Computed values

crystal	system	functional	remark	result
CH2C(OH)CHCO adsorbed on the Ni(111) surface	-	detailed balance with unit sticking on RPBE//rev-vdW-DF2	the same calculation in rev-vdW-DF2 missed its lab check on binding energies	log10 of the desorption rate constant in s⁻¹ (200 °C) 11.3; log10 of the desorption rate constant in s⁻¹ (300 °C) 12.7; log10 of the desorption rate constant in s⁻¹ (400 °C) 13.6
Pt_n (n = 2) on O-precovered Ru(0001) (¼ ML O in hcp hollows, 2×2 periodicity)	unreacted on the surface	DFT (PBEsol)	the same calculation in r2SCAN+rVV10 missed its lab check; rests on an intact structure that is metastable against reacting with the surface	energy of the heaped or upright form less the flat-lying form 2.38 eV
hydroxylated α-cristobalite SiO2(101) (4.9 OH/nm², single silanols)	etch step (*O)2HfF2 + HF(g) + H2O(g) → (*O)HfF3 + *OH + H2O(g) (HF breaking the Hf-O back bond, with H2O as the proton's relay; once the site has reacted with 1 HF; Hf in place of the reacting Si atom; the site also has a dative bond to *OH), 1.63 nm² surface cell	transition-state theory on HSE06-D3(BJ)//r2SCAN+rVV10	r2SCAN+rVV10 missed its lab check on barriers; a lower path may exist; the products lie above the transition state; the saddle may be that of another motion	log10 of the rate constant of crossing the barrier in s⁻¹ (from an intermediate, 25 °C) 2.9; log10 of the rate constant of crossing the barrier in s⁻¹ (from an intermediate, 250 °C) 7.4; log10 of the rate constant of crossing the barrier in s⁻¹ (from an intermediate, 600 °C) 9.8
amorphous In-Ga-Zn-O (In:Ga:Zn = 5:1:6)	In atom (bonded to 5 O; 3.79 Å from the defect) at interstitial H (charge +1; as a hydroxyl; nearest metals Zn at 2.6 Å, Ga at 2.7 Å, Zn at 2.8 Å, Zn at 2.8 Å and In at 2.9 Å)	HSE06 on r2SCAN geometries	such values missed their lab check, which had only other elements; a learned potential made the glass	quadrupole coupling C_Q of ¹¹⁵In 116 MHz
gas-phase reaction Hf(CH3O)3Cp + C6H5OH → Hf(OC6H5)(CH3O)2Cp + CH3OH	second reactant: a molecular model of a phenolic hydroxyl; surface modeled: an oxidised carbon mask, or a resist	ωB97M-V//ωB97X-D3(BJ)	-	Eckart tunneling factor at the highest transition state (100 °C) 1; Eckart tunneling factor at the highest transition state (200 °C) 1; Eckart tunneling factor at the highest transition state (300 °C) 1; Eckart tunneling factor at the highest transition state (400 °C) 1
amorphous In-Ga-Zn-O (In:Ga:Zn = 1:1:4)	In atom (bonded to 5 O and 1 H; to 5 O without the defect; 2.21 Å from the defect) at an O vacancy holding one H (charge -1; as H on metal; the missing O was bonded to 1 In, 1 Ga and 1 Zn; nearest metals Ga at 2.0 Å, In at 2.1 Å, Zn at 2.4 Å, In at 3.2 Å and Zn at 3.5 Å)	HSE06 on r2SCAN geometries	such values missed their lab check, which had only other elements; a learned potential made the glass; it may ionize in a larger cell; metals trap two of the electrons, and in HSE06 such forms are almost never as stable as charge +1	quadrupole coupling C_Q of ¹¹⁵In -279 MHz
an isolated pair of neutral Nb and I atoms	lowest electronic state found, relative to the separate atoms	scalar-relativistic r2SCAN	not checked against measurements	interaction energy (0.35 Å apart) 8441.1 eV; interaction energy (0.4 Å apart) 5795.5 eV; interaction energy (0.45 Å apart) 4163.4 eV; interaction energy (0.5 Å apart) 3098.7 eV; interaction energy (0.6 Å apart) 1788.4 eV; interaction energy (0.7 Å apart) 1041.2 eV
gas-phase ion-pair formation e⁻ + AlH(NMe2)2 → AlH(NMe2)⁺ + NMe2⁻ + e⁻	-	CCSD(T)//ωB97X-D3(BJ)	not checked against measurements	thermochemical threshold energy at 0 K 10.11 eV
bare Pt(111) surface	one impact of a neutral 14.3 eV Xe atom, 45° off-normal incidence, aimed along a line 1.08 Å from one top-layer Pt atom and 1.87 Å from another, substrate temperature 0 K, depths relative to the highest substrate atom, negative above it	r2SCAN molecular dynamics	one trajectory, not a mean	gain in potential energy (at 1.3 fs) -0.07 eV; gain in potential energy (at 16.5 fs) -0.11 eV; gain in potential energy (at 30.6 fs) -0.11 eV; gain in potential energy (at 44.8 fs) 0.02 eV; gain in potential energy (at 59 fs) 0.66 eV; gain in potential energy (at 73.9 fs) 2.26 eV
CHCC(O)CHCCC adsorbed on the Ir(211) surface	-	rev-vdW-DF2	-	shortest bond from adsorbate C to surface Ir 2.01 Å; longest C-C bond length within the adsorbate 1.52 Å; C-O bond length within the adsorbate 1.22 Å
theta-copper dialuminide	-	LAK	not checked against measurements	ballistic conductance per area (across the (001) plane) 1.08 ×10¹⁵ S/m²; ballistic conductance per area (across the (100) plane) 0.915 ×10¹⁵ S/m²; ballistic conductance per area (across the (110) plane) 0.880 ×10¹⁵ S/m²; ballistic conductance per area (across the (101) plane) 0.958 ×10¹⁵ S/m²; ballistic conductance per area (across the (111) plane) 0.951 ×10¹⁵ S/m²; ballistic conductance per area (mean over all planes) 0.941 ×10¹⁵ S/m²
Si2H6 adsorbed on the clean AlN(10-10) surface	not dissociated, surface concentration 1.08E14 cm-2	r2SCAN+rVV10	at best metastable, as a reacted form is lower in r2SCAN+rVV10	deformation energy of the surface 0.06 eV; deformation energy of the adsorbate 0.15 eV; interaction energy of the deformed adsorbate and surface -1.06 eV; nonlocal dispersion term of the adsorption energy -0.29 eV
the aqueous cleavage of the Si-N bond of SiF3-N(SiH3)2 (a cluster model of silicon nitride) by OH⁻	3 further explicit waters, etchant at 1 mol/L, associative path	r2SCAN-D4/SMD//B3LYP-D4	this method missed its lab check	Gibbs energy of the reactant complex relative to the separated reactants (25 °C) 31.9 kJ/mol; Gibbs energy of the first intermediate relative to the separated reactants (adduct, 25 °C) -76.6 kJ/mol; Gibbs energy of the second transition state relative to the separated reactants (Si-O forms, 25 °C) -34.6 kJ/mol; Gibbs energy of the second intermediate relative to the separated reactants (adduct, 25 °C) -40.3 kJ/mol; Gibbs energy of the third transition state relative to the separated reactants (Si-N breaks and 2 H transfers, 25 °C) -5.3 kJ/mol; Gibbs energy of the product complex relative to the separated reactants (25 °C) -96.7 kJ/mol
tetragonal (P42/nmc) ZrO2 with Nb on 6.25% of the cation sites and N on 3.12% of the anion sites	stress-free, one quasi-random Zr30Nb2O62N2 cell	r2SCAN+rVV10	not checked against measurements	computed band gap (counting any defect levels) 3.75 eV
the gas-phase protolysis TiF4 + CH3OH → Ti(CH3O)F3 + HF	-	transition-state theory with Eckart tunneling on CCSD(T)//ωB97X-D3(BJ)	the same calculation in ωB97M-V missed its lab check on rates; its basis overbinds saddles with such heavy atoms, so the barrier is probably too low	log10 of the rate constant in cm³ molecule⁻¹ s⁻¹ (100 °C, high-pressure limit) -15.2; log10 of the rate constant in cm³ molecule⁻¹ s⁻¹ (200 °C, high-pressure limit) -14.8; log10 of the rate constant in cm³ molecule⁻¹ s⁻¹ (300 °C, high-pressure limit) -14.6; log10 of the rate constant in cm³ molecule⁻¹ s⁻¹ (400 °C, high-pressure limit) -14.4
bare W(110) surface	acetone adsorbed, 1.13 nm² supercell	r2SCAN+rVV10	the adsorbed molecule has a nearly broken bond	change in the cell's dipole moment on adsorption (positive if its positive end points outward) 0.40 e Å; change in work function on adsorption -0.65 eV; zero-point correction to the adsorption energy 0.00 eV; harmonic entropy of adsorption (250 °C, 1 bar) -201 J/(mol K)
amorphous In-Ga-Zn-O (In:Ga:Zn = 1:3:6)	In atom (with a share of the trapped electrons; neighbours O at 2.19, 2.19, 2.25, 2.25 and 2.28 Å; nearest metal Zn at 3.01 Å; 3.05 Å from the defect) at interstitial H (charge -1; as a hydroxyl; nearest metals Ga at 2.3 Å, Zn at 2.4 Å, Zn at 2.7 Å, Zn at 2.8 Å and In at 3.0 Å)	LAK on r2SCAN geometries	such values missed their lab check, which had only other elements; a learned potential made the glass; metals trap two of the electrons, and in HSE06 such forms are almost never as stable as charge +1	quadrupole coupling C_Q of ¹¹⁵In -78 MHz; field-gradient asymmetry η 0.62
Σ5 (001) twist grain boundary in fcc Cu	-	LAK + Landauer transport	the same calculation in r2SCAN missed its lab check	specific resistance 0.156 fΩ m²; mean electron reflection probability 14.7 %; Landauer conductance per area 0.9418 ×10¹⁵ S/m²
gaseous RhCp(C2Me2)(CO)	name: (2-butyne)(carbonyl)(cyclopentadienyl)rhodium	binary-encounter-Bethe (BEB) theory on Hartree-Fock orbitals with an ωB97M-V threshold	not checked against measurements; Hartree-Fock's electronic state may differ from DFT's	total electron-impact ionization cross section at 8 eV 0.187 Å²; total electron-impact ionization cross section at 10 eV 0.948 Å²; total electron-impact ionization cross section at 12 eV 2.27 Å²; total electron-impact ionization cross section at 15 eV 4.67 Å²; total electron-impact ionization cross section at 20 eV 10.1 Å²; total electron-impact ionization cross section at 30 eV 18.7 Å²
third transition state in the aqueous cleavage of the Si-O bond of Si(OPO(OH)2)(OSiH3)2-OSiH3 (a cluster model of SiO2) by HF with H3O⁺	3 further explicit waters, etchant at 1 mol/L, its parts already together, associative path; at this point: Si-O breaks	ωB97M-V/SMD//B3LYP-D4	-	Si-O Wiberg bond order (bond to the leaving group) 0.26; intrinsic atomic orbital charge on the central Si 1.95 e; intrinsic atomic orbital charge on the leaving O -0.84 e
CHF2CFOCH2CF3⁺ + F + 2e⁻ channel in electron ionization of gaseous CF3CH2OCF2CHF2	parent molecule: 1,1,2,2-tetrafluoroethyl 2,2,2-trifluoroethyl ether	ωB97M-V//ωB97X-D3(BJ)	-	thermochemical threshold energy at 0 K 12.76 eV
interstitial H in amorphous InGaZnO4 (cooled at 3 K/ps)	168-atom sample no. 2	HSE06 hybrid DFT	a learned potential made the glass; not checked against measurements; the RPA puts such levels lower in energy	transition level below conduction band (+1/-1, between each charge's most stable site, counting only the hydride at -1) -0.94 eV; transition level below conduction band (+1/-1, between each charge's most stable site) -0.73 eV
manganese–rhenium neutral-atom pair in isolation	lowest electronic state found, relative to the separated-atom limit	scalar-relativistic PBE0	not checked against measurements	interaction energy (0.3 Å apart) 10304.2 eV; interaction energy (0.35 Å apart) 6842.5 eV; interaction energy (0.4 Å apart) 4636.1 eV; interaction energy (0.45 Å apart) 3228.4 eV; interaction energy (0.5 Å apart) 2311.6 eV; interaction energy (0.6 Å apart) 1250.2 eV
an adlayer of atomic Cl on Si-terminated hexagonal MoSi2(10-11)	1.07 nm² cell	RPBE//rev-vdW-DF2	not checked against measurements; the surface itself rearranges	mean formation energy per adsorbate (5.6 per nm², against Cl2(g)) -1.59 eV; mean formation energy per adsorbate (7.5 per nm², against Cl2(g)) -1.51 eV; mean formation energy per adsorbate (9.4 per nm², against Cl2(g)) -1.33 eV